Relaxed structures from a DFT study of interstitial H at the coherent twin boundary on (111) in InP (F-43m); a rotation twin

They can include metastable forms, forms that only their symmetry keeps from distorting, and reference structures, such as a clean host or a free molecule. Many lattices were held, and may come from another functional. Learned potentials proposed many of the starting structures, and made any amorphous part.

A periodic cell with the fault and a point defect at one site (1 H, 120 In and 120 P atoms, charge +1), relaxed in r2SCAN:
241
Lattice="12.6145 -7.283 0 0 14.566 0 0 0 34.3467" pbc="T T T"
P 10.481 -3.622 2.535
P 6.335 3.661 2.535
P 2.101 10.893 2.535
P 12.612 -7.28 2.553
P 6.304 -3.639 2.557
P 4.205 0.003 2.553
P 8.408 0.005 2.557
P 12.612 0.002 2.557
P 2.101 3.646 2.553
P 10.513 3.644 2.557
P 4.205 7.285 2.557
P 8.409 7.288 2.557
In 12.578 -4.832 3.345
In 4.239 2.451 3.346
In 2.102 13.314 3.345
In 6.31 -1.213 3.404
In 10.51 -1.204 3.414
In 8.415 2.428 3.415
In 12.608 2.426 3.415
In 2.101 6.076 3.404
In 6.307 6.079 3.415
In 10.508 6.07 3.404
In 4.209 9.709 3.415
In 8.401 9.711 3.414
P 12.549 -4.816 5.949
P 2.102 13.283 5.949
P 8.408 -4.853 5.993
P 6.32 -1.219 5.985
P 10.51 -1.211 5.993
P 8.409 2.43 5.994
P 4.267 2.466 5.951
P 2.102 6.086 5.985
P 6.307 6.072 5.994
P 10.499 6.063 5.985
P -0.001 9.713 5.994
P 4.204 9.713 5.993
In 2.1 1.219 6.229
In 4.238 -2.434 6.865
In 8.418 -2.432 6.868
In 6.331 1.19 6.865
In 10.511 1.216 6.862
In 12.581 4.849 6.865
In 0.009 4.893 6.864
In 4.195 4.892 6.866
In 8.4 4.852 6.869
In 2.102 8.51 6.869
In 6.306 8.499 6.862
In 10.486 8.473 6.864
H 2.117 1.201 8.397
P 4.214 -2.434 9.443
P 8.408 -2.426 9.446
P 6.318 1.209 9.443
P 10.513 1.215 9.442
P 12.605 4.849 9.444
P -0.001 4.868 9.443
P 4.206 4.867 9.444
P 8.411 4.857 9.447
P 2.103 8.496 9.447
P 6.307 8.497 9.442
P 10.501 8.492 9.443
P 2.105 1.213 9.818
In 6.311 -1.216 10.322
In 10.504 -1.206 10.312
In 8.42 2.432 10.313
In 12.613 2.418 10.313
In 2.102 6.074 10.322
In 6.315 6.077 10.312
In 10.508 6.067 10.322
In 4.207 9.701 10.313
In 8.4 9.715 10.313
In 12.52 -4.801 10.373
In 4.301 2.483 10.378
In 2.103 13.242 10.38
P 8.41 -4.854 12.882
P 12.601 -4.847 12.927
P 6.312 -1.216 12.887
P 10.513 -1.214 12.882
P 4.222 2.437 12.931
P 8.412 2.429 12.882
P 2.104 6.073 12.887
P 6.31 6.069 12.882
P 10.511 6.068 12.887
P 0.002 9.71 12.882
P 4.206 9.709 12.882
P 2.104 13.334 12.932
In 8.413 0.003 13.748
In 12.612 0.001 13.748
In 10.515 3.638 13.748
In 4.21 7.283 13.748
In 8.409 7.286 13.748
In 6.307 10.921 13.749
In 10.495 -3.631 13.771
In 4.216 -0.005 13.761
In 2.104 3.653 13.76
In 6.329 3.653 13.773
In 12.606 7.278 13.761
In 2.104 10.901 13.774
P 6.31 -3.642 16.317
P 10.508 -3.637 16.334
P 0.001 0 16.326
P 4.209 -0.001 16.327
P 8.413 0.002 16.317
P 2.105 3.643 16.326
P 6.317 3.646 16.335
P 10.516 3.642 16.317
P 0.002 7.283 16.317
P 4.208 7.283 16.317
P 8.413 7.284 16.317
P 2.106 10.917 16.336
In 10.512 -6.068 17.183
In 4.209 -2.43 17.183
In 8.406 -2.423 17.185
In 2.106 1.214 17.182
In 6.313 1.215 17.183
In 10.515 1.215 17.178
In 0.001 4.858 17.183
In 4.209 4.858 17.182
In 8.42 4.86 17.186
In 2.105 8.489 17.186
In 6.31 8.497 17.179
In 0.002 12.137 17.183
P 10.516 1.215 19.748
P 6.312 8.497 19.748
P 10.515 -6.069 19.751
P 4.21 -2.428 19.752
P 8.411 -2.426 19.753
P 2.107 1.214 19.751
P 6.312 1.214 19.752
P 0.004 4.856 19.751
P 4.209 4.857 19.751
P 8.417 4.857 19.754
P 2.107 8.494 19.754
P 0.004 12.138 19.752
In 8.413 -4.854 20.607
In 2.107 -1.214 20.607
In 6.31 -1.212 20.611
In 10.515 -1.212 20.607
In 0.004 2.428 20.606
In 4.209 2.429 20.606
In 8.415 2.428 20.607
In 2.106 6.067 20.611
In 6.312 6.07 20.607
In 10.518 6.071 20.611
In 0.004 9.71 20.607
In 4.209 9.71 20.607
P 8.412 -4.853 23.177
P 2.105 -1.212 23.177
P 6.309 -1.212 23.18
P 10.515 -1.212 23.177
P 0.003 2.429 23.177
P 4.208 2.43 23.177
P 8.413 2.43 23.178
P 2.105 6.07 23.18
P 6.31 6.071 23.177
P 10.516 6.071 23.18
P 0.003 9.712 23.178
P 4.208 9.712 23.178
In 6.31 -3.64 24.037
In 10.515 -3.64 24.036
In 0.004 0.002 24.037
In 4.206 0.003 24.036
In 8.412 0.002 24.036
In 2.105 3.642 24.036
In 6.31 3.643 24.036
In 10.515 3.643 24.036
In 0.002 7.285 24.036
In 4.208 7.285 24.036
In 8.412 7.285 24.036
In 2.105 10.926 24.036
P 6.308 -3.638 26.617
P 10.513 -3.638 26.617
P 0.002 0.004 26.617
P 4.205 0.004 26.616
P 8.411 0.004 26.616
P 2.104 3.644 26.616
P 6.309 3.645 26.617
P 10.513 3.645 26.616
P 0.001 7.287 26.616
P 4.206 7.287 26.616
P 8.41 7.287 26.616
P 2.104 10.928 26.617
In 8.411 -4.852 27.467
In 2.104 -1.21 27.468
In 6.308 -1.209 27.464
In 10.513 -1.21 27.467
In 0.001 2.431 27.467
In 4.206 2.431 27.467
In 8.411 2.431 27.467
In 2.104 6.072 27.463
In 6.309 6.073 27.467
In 10.514 6.073 27.464
In 0.001 9.714 27.467
In 4.206 9.714 27.467
P 8.409 -4.851 30.043
P 2.102 -1.21 30.044
P 6.305 -1.209 30.039
P 10.512 -1.21 30.043
P 0 2.431 30.043
P 4.205 2.431 30.044
P 8.41 2.432 30.043
P 2.103 6.071 30.039
P 6.308 6.073 30.043
P 10.514 6.074 30.039
P 0 9.714 30.043
P 4.205 9.714 30.043
In 10.512 -6.066 30.891
In 4.206 -2.424 30.89
In 8.407 -2.422 30.888
In 2.103 1.217 30.892
In 6.308 1.217 30.89
In 10.512 1.217 30.893
In 0 4.86 30.89
In 4.205 4.86 30.89
In 8.413 4.861 30.888
In 2.103 8.497 30.888
In 6.307 8.5 30.893
In -0.001 12.142 30.891
P 10.51 -6.066 33.47
P 4.205 -2.425 33.47
P 8.401 -2.419 33.466
P 12.613 -2.423 33.47
P 2.102 1.217 33.472
P 6.308 1.217 33.47
P 10.511 1.218 33.472
P 4.205 4.86 33.47
P 8.417 4.864 33.466
P 12.613 4.858 33.47
P 2.102 8.491 33.466
P 6.307 8.5 33.472
In 12.612 -7.28 34.315
In 6.306 -3.639 34.322
In 10.503 -3.633 34.301
In 4.206 0.003 34.314
In 8.41 0.005 34.323
In 12.612 0.004 34.322
In 2.102 3.647 34.314
In 6.315 3.65 34.301
In 10.513 3.643 34.323
In 4.206 7.286 34.323
In 8.408 7.288 34.323
In 2.102 10.919 34.301

A periodic cell with the fault and a point defect at one site (1 H, 120 In and 120 P atoms, charge +1), relaxed in r2SCAN:
241
Lattice="12.6145 -7.283 0 0 14.566 0 0 0 34.3467" pbc="T T T"
In 6.321 -3.647 -0.002
In 6.293 3.636 -0.002
In -0.001 7.302 -0.003
H 0.032 -0.009 1.526
P 6.309 -3.637 2.569
P 10.505 -3.631 2.566
P 4.215 0.009 2.567
P 8.411 0.004 2.566
P 6.308 3.646 2.569
P 10.513 3.634 2.565
P 2.114 3.652 2.566
P 0.001 7.288 2.569
P 4.206 7.288 2.566
P 8.402 7.292 2.566
P 2.105 10.919 2.567
P 0.005 0.003 2.945
In 8.406 -4.848 3.444
In 6.318 -1.212 3.438
In 10.512 -1.199 3.438
In 4.212 2.435 3.444
In 8.404 2.425 3.438
In 2.106 6.084 3.438
In 6.3 6.071 3.438
In 0.002 9.709 3.444
In 4.214 9.709 3.438
In 2.201 -1.265 3.511
In 0.003 2.543 3.503
In 10.419 6.018 3.501
P 8.409 -4.848 6.009
P 6.311 -1.209 6.007
P 10.515 -1.207 6.007
P 4.21 2.435 6.01
P 8.411 2.434 6.007
P 2.104 6.076 6.007
P 6.309 6.074 6.007
P 0.002 9.713 6.01
P 4.209 9.716 6.007
P 2.122 -1.218 6.061
P 0.003 2.451 6.054
P 10.5 6.067 6.053
In 10.505 -6.057 6.889
In 4.229 -2.434 6.905
In 8.414 -2.418 6.877
In 2.115 1.226 6.891
In 6.312 1.217 6.877
In 10.511 1.219 6.877
In 0.003 4.883 6.902
In 4.206 4.865 6.877
In 8.394 4.851 6.902
In 2.109 8.503 6.877
In 6.308 8.499 6.877
In 0.002 12.132 6.891
P 10.514 -6.063 9.461
P 4.215 -2.427 9.473
P 8.414 -2.422 9.452
P 2.106 1.22 9.462
P 6.309 1.218 9.452
P 10.513 1.22 9.452
P 0.002 4.868 9.47
P 4.206 4.861 9.452
P 8.405 4.857 9.47
P 2.106 8.503 9.452
P 6.31 8.501 9.452
P 0.002 12.143 9.462
In 8.41 -4.849 10.315
In 2.107 -1.21 10.316
In 6.316 -1.207 10.319
In 10.51 -1.204 10.318
In 0.002 2.435 10.316
In 4.209 2.434 10.315
In 8.41 2.427 10.318
In 2.108 6.079 10.318
In 6.304 6.076 10.318
In 10.512 6.073 10.316
In 0.002 9.713 10.315
In 4.209 9.71 10.319
P 8.411 -4.851 12.883
P 2.105 -1.21 12.885
P 6.312 -1.209 12.887
P 10.513 -1.209 12.886
P 0.002 2.432 12.885
P 4.208 2.432 12.884
P 8.412 2.43 12.886
P 2.107 6.074 12.886
P 6.308 6.074 12.886
P 10.514 6.073 12.885
P 0.002 9.714 12.883
P 4.207 9.712 12.887
In 6.309 -3.638 13.741
In 10.514 -3.638 13.741
In 0.002 0.004 13.741
In 4.207 0.004 13.741
In 8.412 0.004 13.747
In 2.105 3.645 13.741
In 6.31 3.646 13.741
In 10.514 3.645 13.741
In 0.002 7.286 13.741
In 4.207 7.286 13.747
In 8.411 7.287 13.741
In 2.104 10.928 13.741
P 6.309 -3.64 16.312
P 10.514 -3.64 16.312
P 0.002 0.001 16.312
P 4.206 0.002 16.312
P 8.411 0.002 16.317
P 2.104 3.643 16.312
P 6.309 3.643 16.312
P 10.514 3.643 16.312
P 0.002 7.284 16.312
P 4.206 7.284 16.317
P 8.411 7.285 16.312
P 2.104 10.926 16.312
In 10.514 -6.068 17.167
In 4.206 -2.426 17.166
In 8.411 -2.428 17.167
In 2.104 1.215 17.167
In 6.308 1.216 17.167
In 10.515 1.215 17.167
In 0.001 4.856 17.166
In 4.206 4.855 17.167
In 8.412 4.857 17.166
In 2.103 8.498 17.167
In 6.309 8.499 17.167
In 0.002 12.14 17.167
P 10.513 -6.069 19.741
P 4.205 -2.427 19.74
P 8.41 -2.429 19.741
P 2.104 1.214 19.741
P 6.308 1.214 19.741
P 10.514 1.214 19.741
P 0.001 4.855 19.74
P 4.206 4.854 19.741
P 8.411 4.856 19.74
P 2.103 8.497 19.741
P 6.309 8.497 19.741
P 0.001 12.138 19.741
In 8.411 -4.856 20.593
In 2.103 -1.214 20.592
In 6.308 -1.213 20.59
In 10.512 -1.214 20.59
In 0.001 2.427 20.592
In 4.205 2.427 20.593
In 8.411 2.427 20.59
In 2.104 6.069 20.59
In 6.308 6.069 20.59
In 10.513 6.069 20.592
In 0.001 9.711 20.594
In 4.205 9.71 20.59
P 8.409 -4.856 23.169
P 2.103 -1.215 23.168
P 6.308 -1.214 23.166
P 10.511 -1.216 23.165
P 0 2.426 23.168
P 4.206 2.427 23.169
P 8.411 2.426 23.166
P 2.104 6.067 23.166
P 6.307 6.069 23.166
P 10.512 6.068 23.168
P 0 9.709 23.169
P 4.204 9.709 23.165
In 6.304 -3.641 24.017
In 10.512 -3.642 24.021
In 0 -0.001 24.021
In 4.205 -0.002 24.021
In 8.41 -0.001 24.021
In 2.102 3.641 24.021
In 6.31 3.642 24.017
In 10.511 3.64 24.021
In 0 7.278 24.017
In 4.205 7.282 24.021
In 8.409 7.281 24.021
In 2.103 10.923 24.021
P 6.298 -3.638 26.601
P 10.511 -3.641 26.606
P -0.001 -0.001 26.608
P 4.205 -0.001 26.606
P 8.409 -0.001 26.606
P 2.103 3.642 26.606
P 6.315 3.645 26.601
P 10.511 3.639 26.606
P -0.001 7.272 26.601
P 4.204 7.282 26.606
P 8.408 7.282 26.606
P 2.103 10.922 26.606
In 8.401 -4.851 27.435
In 2.103 -1.215 27.449
In 0 2.428 27.449
In 4.213 2.432 27.436
In 10.51 6.067 27.449
In 0 9.7 27.435
In 6.308 -1.213 27.456
In 10.509 -1.215 27.456
In 8.41 2.425 27.456
In 2.104 6.069 27.456
In 6.305 6.07 27.456
In 4.204 9.708 27.456
P 8.379 -4.838 30.014
P 2.102 -1.214 30.033
P 6.307 -1.211 30.036
P 10.508 -1.214 30.036
P -0.001 2.429 30.034
P 4.233 2.445 30.015
P 8.41 2.426 30.036
P 2.104 6.069 30.036
P 6.305 6.072 30.036
P 10.51 6.069 30.033
P -0.001 9.677 30.015
P 4.202 9.709 30.036
In 10.475 -6.048 30.826
In 2.137 1.235 30.827
In -0.001 12.097 30.827
In 4.209 -2.43 30.88
In 8.408 -2.42 30.895
In 12.613 -2.422 30.88
In 6.312 1.211 30.895
In 10.505 1.21 30.895
In 4.204 4.863 30.895
In 8.404 4.853 30.88
In 2.107 8.493 30.895
In 6.3 8.494 30.895
P 10.446 -6.03 33.43
P 2.162 1.251 33.432
P -0.001 12.068 33.431
P 4.222 -2.436 33.462
P 8.412 -2.425 33.475
P 6.304 1.213 33.475
P 10.51 1.218 33.475
P 8.391 4.847 33.461
P 0 4.878 33.461
P 4.201 4.858 33.475
P 2.103 8.502 33.475
P 6.307 8.496 33.475
In 12.61 -7.28 33.705
In 10.527 -3.602 34.34
In 4.227 -0.03 34.341
In 8.409 0.003 34.339
In 10.472 3.639 34.34
In 2.086 3.68 34.34
In 4.204 7.286 34.339
In 8.385 7.253 34.34
In 2.142 10.923 34.341

A periodic cell with the fault and a point defect at one site (1 H, 120 In and 120 P atoms, charge +1), relaxed in r2SCAN:
241
Lattice="12.6145 -7.283 0 0 14.566 0 0 0 34.3467" pbc="T T T"
P 6.312 -3.64 2.565
P 10.516 -3.64 2.565
P 0.004 0.001 2.565
P 4.209 0.001 2.566
P 8.415 0.002 2.563
P 2.107 3.643 2.566
P 6.312 3.642 2.565
P 10.516 3.643 2.566
P 0.005 7.284 2.565
P 4.209 7.283 2.563
P 8.414 7.284 2.565
P 2.106 10.926 2.566
In 8.414 -4.854 3.417
In 2.107 -1.213 3.418
In 6.313 -1.212 3.414
In 10.517 -1.213 3.416
In 0.005 2.429 3.417
In 4.21 2.429 3.417
In 8.414 2.429 3.417
In 2.107 6.07 3.417
In 6.312 6.07 3.416
In 10.517 6.07 3.417
In 0.005 9.712 3.417
In 4.209 9.71 3.414
P 8.417 -4.855 5.994
P 2.11 -1.214 5.995
P 6.317 -1.211 5.99
P 10.52 -1.213 5.993
P 0.007 2.428 5.994
P 4.212 2.429 5.994
P 8.417 2.427 5.994
P 2.11 6.07 5.994
P 6.314 6.069 5.993
P 10.519 6.07 5.994
P 0.007 9.711 5.994
P 4.211 9.708 5.99
In 10.52 -6.069 6.848
In 4.217 -2.43 6.837
In 8.418 -2.426 6.845
In 2.111 1.215 6.848
In 6.315 1.215 6.849
In 10.519 1.214 6.849
In 0.008 4.857 6.846
In 4.212 4.856 6.849
In 8.417 4.855 6.846
In 2.109 8.497 6.849
In 6.314 8.496 6.845
In 0.007 12.138 6.848
P 10.521 -6.07 9.436
P 4.226 -2.436 9.421
P 8.421 -2.426 9.431
P 2.112 1.213 9.436
P 6.316 1.213 9.435
P 10.52 1.213 9.436
P 0.01 4.858 9.432
P 4.213 4.855 9.436
P 8.416 4.852 9.432
P 2.111 8.496 9.435
P 6.315 8.492 9.431
P 0.009 12.136 9.435
In 8.415 -4.854 10.269
In 2.126 -1.224 10.257
In 6.319 -1.215 10.28
In 10.523 -1.214 10.282
In 0.009 2.431 10.274
In 4.214 2.428 10.283
In 8.418 2.426 10.283
In 2.112 6.069 10.283
In 6.316 6.066 10.282
In 10.517 6.065 10.274
In 0.008 9.708 10.283
In 4.215 9.707 10.28
P 2.146 -1.235 12.835
P 8.401 -4.846 12.853
P 6.321 -1.214 12.86
P 10.524 -1.215 12.865
P 0.009 2.439 12.862
P 4.216 2.431 12.865
P 8.418 2.429 12.863
P 2.11 6.068 12.863
P 6.318 6.067 12.865
P 10.512 6.062 12.862
P 0.006 9.706 12.865
P 4.215 9.706 12.86
In 0.033 -0.014 13.596
In 6.302 -3.634 13.723
In 10.503 -3.648 13.69
In 4.226 0.006 13.713
In 8.421 0.001 13.711
In 2.119 3.644 13.719
In 6.319 3.641 13.722
In 10.521 3.632 13.719
In 0.011 7.279 13.722
In 4.213 7.28 13.711
In 8.416 7.3 13.688
In 2.111 10.909 13.714
P 0.311 -0.175 16.178
P 6.312 -3.641 16.303
P 10.499 -3.563 16.285
P 4.258 -0.009 16.294
P 8.419 0.034 16.29
P 12.612 -0.004 16.301
P 2.105 3.65 16.3
P 10.508 3.641 16.301
P 6.311 3.65 16.301
P 4.182 7.264 16.29
P 8.336 7.258 16.284
P 2.137 10.89 16.294
H 11.776 -6.786 16.669
In 4.213 -2.43 17.176
In 8.372 -2.362 17.173
In 6.328 1.231 17.174
In 10.521 1.214 17.176
In 2.226 1.253 17.196
In 8.411 4.834 17.197
In 0.022 4.868 17.197
In 4.212 4.853 17.176
In 2.099 8.475 17.174
In 6.234 8.502 17.173
In 0.028 12.02 17.198
In 9.998 -5.772 17.378
P 4.201 -2.423 19.745
P 8.4 -2.418 19.746
P 6.3 1.22 19.745
P 10.506 1.223 19.746
P 4.195 4.86 19.746
P 2.095 8.504 19.745
P 6.297 8.505 19.746
P 10.49 -6.054 19.826
P 12.607 -2.404 19.757
P 2.1 1.219 19.754
P 8.388 4.854 19.757
P 12.611 4.86 19.755
In 2.104 -1.212 20.615
In 6.296 -1.203 20.616
In 10.496 -1.198 20.619
In 4.205 2.438 20.622
In 8.4 2.423 20.62
In 12.608 2.426 20.622
In 0.017 2.464 20.615
In 10.491 6.04 20.616
In 2.104 6.084 20.62
In 6.288 6.079 20.618
In 4.192 9.718 20.616
In 8.36 -4.824 20.671
P 12.607 -4.851 23.179
P 8.394 -4.845 23.22
P 2.097 -1.209 23.181
P 6.3 -1.207 23.183
P 10.504 -1.206 23.184
P 4.198 2.433 23.186
P 8.402 2.432 23.186
P 12.607 2.433 23.186
P 2.096 6.075 23.185
P 6.297 6.074 23.184
P 10.506 6.075 23.18
P 4.196 9.715 23.183
In 12.611 -7.279 24.048
In 6.285 -3.627 24.065
In 10.51 -3.63 24.054
In 4.198 0.006 24.051
In 8.4 0.005 24.055
In 12.607 0.006 24.052
In 2.096 3.648 24.051
In 6.3 3.647 24.052
In 10.504 3.646 24.052
In 4.196 7.289 24.055
In 8.4 7.281 24.054
In 2.095 10.929 24.051
P 12.609 -7.278 26.622
P 6.298 -3.636 26.636
P 10.508 -3.637 26.627
P 4.199 0.005 26.625
P 8.404 0.004 26.628
P 12.609 0.004 26.626
P 2.097 3.646 26.625
P 6.302 3.646 26.626
P 10.506 3.646 26.625
P 4.2 7.288 26.628
P 8.405 7.285 26.627
P 2.097 10.929 26.625
In 8.405 -4.851 27.482
In 12.61 -4.852 27.484
In 2.097 -1.209 27.483
In 6.301 -1.207 27.489
In 10.507 -1.209 27.486
In 4.199 2.432 27.483
In 8.404 2.432 27.484
In 12.609 2.432 27.483
In 2.097 6.073 27.484
In 6.302 6.073 27.486
In 10.508 6.073 27.484
In 4.196 9.714 27.488
P 8.408 -4.853 30.052
P 12.613 -4.853 30.053
P 2.1 -1.211 30.053
P 6.305 -1.21 30.057
P 10.51 -1.211 30.054
P 4.203 2.43 30.053
P 8.408 2.43 30.054
P 12.612 2.43 30.053
P 2.1 6.071 30.054
P 6.305 6.072 30.054
P 10.511 6.072 30.053
P 4.202 9.713 30.057
In 10.51 -6.067 30.91
In 4.202 -2.425 30.911
In 8.408 -2.425 30.91
In 12.613 -2.426 30.91
In 2.101 1.216 30.91
In 6.305 1.218 30.911
In 10.51 1.217 30.91
In 4.203 4.858 30.91
In 8.408 4.858 30.91
In 12.613 4.857 30.91
In 2.099 8.499 30.911
In 6.306 8.499 30.91
P 10.514 -6.067 33.482
P 4.206 -2.425 33.483
P 8.412 -2.426 33.482
P 2.104 1.216 33.482
P 6.309 1.216 33.483
P 10.514 1.216 33.482
P 0.002 4.857 33.483
P 4.207 4.857 33.482
P 8.412 4.857 33.482
P 2.104 8.499 33.483
P 6.309 8.499 33.482
P 0.002 12.14 33.483
In 6.31 -3.64 34.336
In 10.514 -3.64 34.337
In 0.002 0.002 34.337
In 4.206 0.002 34.337
In 8.412 0.002 34.336
In 2.105 3.643 34.337
In 6.31 3.644 34.337
In 10.514 3.644 34.337
In 0.002 7.285 34.337
In 4.207 7.285 34.335
In 8.412 7.285 34.337
In 2.104 10.927 34.337

A periodic cell with the fault and a point defect at one site (1 H, 120 In and 120 P atoms, charge +1), relaxed in r2SCAN:
241
Lattice="12.6145 -7.283 0 0 14.566 0 0 0 34.3467" pbc="T T T"
P 4.205 -0.067 2.516
P 8.429 -0.005 2.55
P 2.037 3.684 2.515
P 6.369 3.682 2.517
P 4.206 7.308 2.549
P 12.598 7.277 2.549
P 6.309 -3.633 2.562
P 10.514 -3.638 2.562
P 10.51 3.644 2.562
P 0.003 7.288 2.561
P 8.408 7.288 2.561
P 2.102 10.931 2.562
In 4.201 2.434 2.786
In 12.591 -4.882 3.427
In 8.41 -4.85 3.424
In 6.347 -1.212 3.428
In 10.527 -1.216 3.433
In 8.433 2.401 3.428
In 2.119 6.111 3.427
In 6.294 6.11 3.426
In 10.499 6.066 3.433
In 0.001 9.716 3.425
In 4.206 9.731 3.433
In 2.065 13.352 3.427
H 4.237 2.413 4.949
P 8.411 -4.851 5.996
P 12.607 -4.845 5.999
P 6.308 -1.218 6
P 10.513 -1.209 6.005
P 8.419 2.438 6
P 2.094 6.079 5.999
P 6.319 6.079 5.998
P 10.513 6.074 6.004
P 0.002 9.716 5.997
P 4.206 9.715 6.004
P 2.104 13.346 5.999
P 4.211 2.431 6.367
In 10.505 -6.065 6.874
In 4.207 -2.429 6.884
In 8.416 -2.431 6.874
In 12.61 -2.42 6.884
In 2.012 1.164 6.937
In 6.405 1.163 6.947
In 10.523 1.218 6.874
In 8.417 4.863 6.885
In 12.61 4.853 6.874
In 4.207 4.969 6.937
In 2.1 8.51 6.874
In 6.313 8.51 6.874
P 10.511 -6.066 9.45
P 8.411 -2.426 9.45
P 2.102 8.502 9.45
P 6.308 8.502 9.45
P 4.205 -2.422 9.458
P 2.089 1.21 9.496
P 6.324 1.208 9.504
P 10.514 1.218 9.45
P 0.002 4.858 9.457
P 4.205 4.875 9.496
P 8.408 4.858 9.458
P -0.001 12.141 9.45
In 8.41 -4.852 10.314
In 12.599 -4.847 10.334
In 6.312 -1.228 10.336
In 10.511 -1.209 10.314
In 4.205 2.431 10.327
In 8.427 2.436 10.337
In 2.091 6.084 10.334
In 6.318 6.084 10.334
In 10.513 6.074 10.314
In 0 9.714 10.314
In 4.205 9.713 10.314
In 2.099 13.341 10.334
P 8.409 -4.853 12.883
P 12.609 -4.85 12.897
P 6.308 -1.217 12.899
P 10.511 -1.21 12.883
P 4.205 2.431 12.892
P 8.415 2.433 12.9
P 2.098 6.075 12.897
P 6.311 6.075 12.898
P 10.513 6.073 12.883
P 0 9.713 12.883
P 4.205 9.712 12.883
P 2.101 13.35 12.897
In 12.613 -7.281 13.749
In 4.205 0 13.749
In 8.411 0.002 13.749
In 2.1 3.645 13.75
In 4.204 7.287 13.749
In 10.506 -3.636 13.75
In 12.609 0.006 13.751
In 6.309 3.646 13.75
In 10.518 3.648 13.751
In 8.415 7.289 13.75
In 2.102 10.921 13.75
In 6.307 10.92 13.752
P 6.308 -3.643 16.32
P 10.511 -3.639 16.319
P 0 0.001 16.319
P 4.205 0.001 16.318
P 8.41 0.001 16.319
P 12.613 0.002 16.319
P 2.103 3.643 16.318
P 6.308 3.643 16.319
P 10.515 3.644 16.32
P 4.205 7.284 16.318
P 8.412 7.285 16.319
P 2.103 10.923 16.319
In 10.513 -6.067 17.176
In 4.205 -2.428 17.173
In 8.409 -2.426 17.176
In 2.103 1.215 17.175
In 6.308 1.215 17.175
In 10.511 1.216 17.176
In -0.001 4.857 17.174
In 4.205 4.857 17.175
In 8.411 4.857 17.174
In 2.102 8.497 17.176
In 6.308 8.496 17.177
In 0.002 12.14 17.177
P 10.514 -6.068 19.747
P 4.206 -2.428 19.745
P 8.411 -2.427 19.747
P 2.104 1.214 19.746
P 6.308 1.214 19.746
P 10.513 1.214 19.747
P 0.001 4.856 19.745
P 4.206 4.855 19.746
P 8.411 4.856 19.745
P 2.104 8.496 19.747
P 6.309 8.496 19.748
P 0.002 12.139 19.747
In 8.411 -4.855 20.6
In 2.104 -1.214 20.6
In 6.308 -1.214 20.6
In 10.513 -1.214 20.6
In 0.001 2.428 20.6
In 4.206 2.428 20.6
In 8.41 2.429 20.6
In 2.103 6.069 20.6
In 6.309 6.068 20.6
In 10.513 6.069 20.6
In 0.001 9.711 20.6
In 4.206 9.711 20.6
P 8.412 -4.856 23.173
P 2.105 -1.215 23.173
P 6.308 -1.215 23.172
P 10.514 -1.214 23.173
P 0.002 2.428 23.173
P 4.206 2.427 23.173
P 8.411 2.428 23.173
P 2.104 6.068 23.173
P 6.31 6.068 23.173
P 10.514 6.069 23.173
P 0.002 9.71 23.173
P 4.206 9.71 23.173
In 6.309 -3.642 24.029
In 10.514 -3.642 24.029
In 0.002 0 24.026
In 4.207 0 24.03
In 8.41 0 24.026
In 2.104 3.641 24.03
In 6.309 3.641 24.03
In 10.514 3.641 24.029
In 0.002 7.282 24.029
In 4.207 7.282 24.026
In 8.411 7.282 24.029
In 2.104 10.924 24.029
P 6.309 -3.642 26.611
P 10.514 -3.641 26.612
P 0.004 0.001 26.608
P 4.207 0 26.612
P 8.409 0.002 26.608
P 2.104 3.642 26.612
P 6.309 3.642 26.612
P 10.514 3.642 26.611
P 0.001 7.284 26.611
P 4.207 7.281 26.608
P 8.412 7.284 26.612
P 2.104 10.924 26.612
In 8.411 -4.855 27.459
In 2.104 -1.214 27.458
In 6.31 -1.213 27.458
In 10.511 -1.212 27.455
In 0.002 2.428 27.458
In 4.207 2.428 27.46
In 8.412 2.428 27.458
In 2.104 6.07 27.458
In 6.309 6.07 27.458
In 10.517 6.071 27.455
In 0.002 9.711 27.459
In 4.207 9.708 27.455
P 8.412 -4.854 30.038
P 2.104 -1.214 30.037
P 6.31 -1.213 30.037
P 10.505 -1.207 30.032
P 0.001 2.429 30.037
P 4.207 2.429 30.039
P 8.413 2.429 30.037
P 2.104 6.072 30.037
P 6.31 6.072 30.037
P 10.522 6.076 30.032
P 0.002 9.713 30.038
P 4.207 9.703 30.032
In 10.513 -6.065 30.888
In 8.411 -2.428 30.889
In 12.608 -2.421 30.867
In 2.103 1.215 30.881
In 6.311 1.215 30.882
In 10.516 1.218 30.888
In 4.207 4.859 30.881
In 8.42 4.862 30.868
In 2.102 8.499 30.888
In 6.312 8.499 30.889
In 0.003 12.138 30.889
In 4.207 12.131 30.867
P 12.586 -2.406 33.447
P 8.441 4.876 33.447
P 4.207 12.108 33.447
P 10.514 -6.063 33.47
P 8.41 -2.426 33.47
P 2.103 1.217 33.466
P 6.311 1.217 33.466
P 10.514 1.22 33.47
P 4.207 4.86 33.466
P 2.102 8.5 33.469
P 6.312 8.5 33.47
P 0.004 12.14 33.47
In 12.612 -7.282 34.315
In 6.315 -3.642 34.329
In 10.508 -3.64 34.329
In 4.207 -0.038 34.259
In 8.416 0.001 34.315
In 10.52 3.642 34.329
In 2.068 3.667 34.258
In 6.346 3.666 34.259
In 0.001 7.294 34.328
In 4.207 7.292 34.315
In 8.413 7.294 34.328
In 2.099 10.924 34.329
